First-principles data

OH-terminated amorphous HfO2 (6.7 OH nm⁻²), MoCl5 adsorbed on a full inhibitor layer of aniline (bound by aniline + OH* → C6H6N* + H2O; 4.2 per nm²), less one molecule per cell,, simulation cell cross-section 1.19 nm² / transition-state theory on optB88-vdW//r2SCAN+rVV10 (remark: not checked against measurements; one patch of a glass that a learned potential made; with estimated vibrations) / Arrhenius E_des for intact molecular desorption at 400 °C 1.56 eV / log10(k_des/s⁻¹) for molecular desorption at 250 °C 4.3 / log10(k_des/s⁻¹) for molecular desorption at 400 °C 7.7 / log10(k_des/s⁻¹) for molecular desorption at 550 °C 9.8
dried amorphous SiO2, with strained, exposed Si and 1.4 free OH per nm², reaction Ru(tmm)(CO)3 → Ru(tmm)(CO)2* + CO (Ru(tmm)(CO)3 = tricarbonyl(trimethylenemethane)ruthenium), 1.45 nm² cell, gas at 10 Pa / transition-state theory on r2SCAN+rVV10 (remark: this method missed its lab check on sticking probabilities; a lower path may exist; one patch of a glass that a learned potential made; the slab has a lower form; with estimated vibrations) / log10 A (s⁻¹), reaction from the adsorbed state, 250 °C 12.7 / common logarithm of the forward reaction rate coefficient (per second, from the adsorbed state) at 250 °C -4.7
a-InGaZnO (In:Ga:Zn = 2:1:2), O atom (bonded to 2 In and 2 Zn; 3.69 Å from the defect) at an O vacancy (charge +2; the missing O was bonded to 1 In and 2 Ga; nearest metals Ga at 2.6 Å, In at 2.7 Å, Ga at 2.8 Å, Zn at 3.3 Å and Ga at 3.3 Å) / HSE06 on r2SCAN geometries (remark: such values missed their lab check; a learned potential made the glass) / C_Q (e²qQ/h) of ¹⁷O -3.09 MHz
OH-terminated amorphous Al2O3 (7.2 OH nm⁻²), inhibitor layer of methoxytrimethylsilane (bound by SiMe3(OMe) + H* → SiC3H9* + CH4O), surface cell area 1.11 nm², 0.9 molecules nm⁻² / r2SCAN+rVV10 (remark: one patch of a glass that a learned potential made; sensitive to the site; the slab has a lower form; this layer may not form) / van der Waals surface coverage 0.27 / diameter of the largest gap in the layer 8.0 Å / average height of each molecule's highest atom above the surface 3.9 Å
bare Ru(0001) versus amorphous TiO2 with 4.1 OH per nm², initial uptake of (1-ethyl-1,4-cyclohexadiene)(ethylbenzene)ruthenium with no inhibitor, precursor at 10 Pa / transition-state theory on r2SCAN+rVV10 (no better than guessing on published processes) (remark: this method missed its lab check on sticking probabilities; first steps on ideal surfaces, not a film's selectivity; one patch of a glass that a learned potential made; the limits are for a further step that takes 1 s or no time; this approach missed its lab check on selectivity; uptake on Ru(0001) may be too high; uptake on TiO2 is rough) / minimum log10 ratio of the uptake rate on Ru(0001) to that on TiO2 at 150 °C 0.0 / minimum log10 ratio of the uptake rate on Ru(0001) to that on TiO2 at 250 °C 1.7 / minimum log10 ratio of the uptake rate on Ru(0001) to that on TiO2 at 350 °C 2.5 / upper limit of log10(R_Ru(0001)/R_TiO2) for uptake at 150 °C 3.3 / upper limit of log10(R_Ru(0001)/R_TiO2) for uptake at 250 °C 6.5 / upper limit of log10(R_Ru(0001)/R_TiO2) for uptake at 350 °C 5.8
Ir [Fm-3m, cubic], midpoint of the 1/6[11-2](111) slip path, using a short periodic cell / r²SCAN (remark: not checked against measurements) / generalized stacking fault energy 709 mJ/m²
bilayer of MoSSe (Se-Mo-S from the bottom) on MoSe2 sliding from AbA BaB to AbA CbC stacking, stacking notation starts at the bottom, capitals mark anions, common in-plane lattice imposed on the layers / HSE06-D3(BJ) on r2SCAN+rVV10 geometries (remark: not checked against measurements) / change in the electrostatic potential jump, upper minus lower vacuum 5.8 mV / switchable 2D polarisation (half the magnitude of the change in vertical dipole per unit area) 0.026 pC/m
the reaction Mo(HI)(NH)* → Mo(NH)* + HI* on Mo/N-terminated β-Mo2N(001) / rev-vdW-DF2 (remark: this method missed its lab check) / activation energy (E_a) relative to the adsorbed reactant state 0.37 eV
the gas-phase dissociative electron attachment e⁻ + AsH(OMe) → AsH + OCH3⁻ / ωB97M-V//ωB97X-D3(BJ) (remark: not checked against measurements) / 0 K thermochemical threshold energy 1.30 eV
a-InGaZnO (In:Ga:Zn = 2:1:3), O atom (bonded to 2 In and 2 Zn; to 1 In and 3 Zn without the defect; 2.83 Å from the defect) at interstitial H (charge -1; as a hydroxyl; nearest metals Zn at 2.3 Å, Zn at 2.4 Å, Zn at 2.5 Å, In at 2.5 Å and Zn at 2.7 Å) / r²SCAN (remark: not checked against measurements; a learned potential made the glass; it may ionize in a larger cell; metals trap two of the electrons, and in HSE06 such forms are almost never as stable as charge +1; includes a lasting rearrangement of the glass; without the cell's charged background, about 0.2 eV higher per unit of positive charge; with the core hole its sign may differ) / initial-state O 1s core-level shift (CLS) from the mean O binding energy in the defect-free film -0.51 eV / defect-induced initial-state shift in the O 1s binding energy of the same atom 0.50 eV
Al(dmap) adsorbed on Al-terminated θ-CuAl2(001) precovered with 2.7 dmap per nm², 1.83 nm² cell, dmap: 1-dimethylamino-2-propoxide / rev-vdW-DF2 (remark: this method missed its lab check on clean surfaces; the surface itself rearranges; the search may have missed a lower arrangement of the layer; the clean surface's cell may differ in width; it binds differently on the clean surface) / adsorption energy relative to that on the clean surface (positive = destabilized) 2.02 eV
Ru [P6_3/mmc, hexagonal], under uniaxial compression along [2-1-10], all other stress components relaxed / r²SCAN (remark: past the first instability in r2SCAN) / minimum phonon frequency over q-points commensurate with a small supercell at a compressive strain of 14% (excluding acoustic modes at Γ, imaginary given as negative) -1.88 THz / minimum phonon frequency over q-points commensurate with a small supercell at a compressive strain of 15.3% (excluding acoustic modes at Γ, imaginary given as negative) -3.06 THz
bare W(110), F atom (bonded to 3 W of the surface; one of 2 alike) of reacted ClF3 (split into Cl (on W) and 3 × F (on W)), coverage 0.88 per nm² / RPBE ΔSCF on r2SCAN+rVV10 geometries (remark: its lab check passed, but had no case like this; other products may be lower) / F 1s core-electron binding energy (CEBE) from E_F on a scale anchored to one measured line 684.76 eV
the reaction Al(C2H5)2* + TiCl4* → Al(C2H5)2Cl* + TiCl3* on Al-terminated Al3Ti(110) / optB88-vdW//rev-vdW-DF2 (remark: this method puts whole depositions too far uphill) / energy of reaction with all species adsorbed separately 0.37 eV
2H-AlN, Hf replacing Al adjacent to O replacing N, lowest-energy structure taken separately for each charge / DD-r2SCAN (remark: not checked against measurements) / ε(-1/0) − E_v 5.38 eV / shift per unit pressure of the (0/-1) defect level measured from the valence band edge, E_T − E_V 6 meV/GPa / pressure dependence of the (0/-1) level depth below E_C, d(E_C − E_T)/dP 38 meV/GPa
monoclinic Ga2O3, Ca replacing Ga, lowest-energy structure taken separately for each charge / HSEsol (remark: the supercell may bias an open shell's anisotropy; not checked against measurements) / P_min (q = 0), lowest principal value of the elastic dipole tensor P_ij (P > 0 for expansion) 8.7 eV / P_2 (q = 0), elastic dipole tensor eigenvalue with P_1 ≤ P_2 ≤ P_3 (positive for expansion) 13.5 eV / largest eigenvalue of the defect force-dipole tensor at charge 0 (positive when the defect expands the lattice) 16.6 eV
Cu-for-Ta substitution in amorphous Ta4N, avg. over sites / r²SCAN (remark: not checked against measurements; a learned potential made the glass) / E_sub with μ_Cu and μ_Ta set to the bulk elements 1.04 eV
am-InGaZnO4, O atom (bonded to 2 In and 2 Ga; 2.97 Å from the defect) at an O vacancy holding one H (charge -1; as H on metal; the missing O was bonded to 1 In, 1 Ga and 1 Zn; nearest metals Ga at 1.8 Å, Zn at 2.1 Å, In at 2.6 Å, Zn at 2.7 Å and Zn at 3.3 Å) / LAK on r2SCAN geometries (remark: such values missed their lab check; a learned potential made the glass; it may ionize in a larger cell; metals trap two of the electrons, and in HSE06 such forms are almost never as stable as charge +1; includes a lasting rearrangement of the glass) / C_Q (e²qQ/h) of ¹⁷O 2.63 MHz
gaseous FeOCl⁺, cation of: chlorooxoiron / ωB97M-V//ωB97X-D3(BJ) / spin multiplicity of the ground state 5
gas-phase reaction TiCp2Me2 + H2O → TiCp2Me(OH) + CH4 / ωB97M-V//PBE0-D3(BJ) (remark: not checked against measurements) / ΔrH(298 K) -134.0 kJ/mol / ΔG_rxn at 298 K and 1 bar -131 kJ/mol / ΔG_rxn at 500 K and 1 bar -129 kJ/mol / ΔG_rxn at 700 K and 1 bar -127 kJ/mol
CH3C(CH2)N(a) → CH3C(CH)N(a) + H(a) on NiAl(110)-Al/Ni / harmonic transition-state theory on RPBE//rev-vdW-DF2 / log10 of the forward rate coefficient in s⁻¹ at 200 °C 6.3 / log10 of the forward rate coefficient in s⁻¹ at 300 °C 7.5 / log10 of the forward rate coefficient in s⁻¹ at 400 °C 8.3 / log10 of the backward rate constant in site⁻¹ s⁻¹ at 300 °C and unit coverages 8.2
hydrogen adatom on fluorine-precovered molybdenum (321) (10.8 × 10¹⁴ F atoms/cm²), cell cross-section 1.11 nm^2 / rev-vdW-DF2 / adsorbate net charge from Bader charge analysis -0.42 e / adsorption-induced work function change 0.23 eV / highest harmonic wavenumber of the adsorbate 1213 cm-1
Cu [Fm-3m, cubic], pair of Al atoms, each substituting for Cu,, 108-site cell, d_pair = 3.58 Å, site-to-site distance 3.57 Å, 4 host neighbors in common / r²SCAN / V_rel(pair) − ΣV_rel(isolated defects) -0.2 Å³ / maximum displacement d_max of the host atoms 0.03 Å / Al Bader charge 1.75 e / shortest aluminum-copper distance 2.54 Å / distance of the aluminum atom from its nominal lattice position 0.00 Å
zinc-blende AlAs [F-43m], In on Al's site, neutral, 1e20 defects/cm³ / PBEsol (partly with r2SCAN force constants) + T-matrix and Boltzmann transport (remark: the same calculation in r2SCAN missed its lab check) / lattice thermal conductivity reduction at 300 K 53 % / defect-induced thermal resistivity at 300 K 16 m K/kW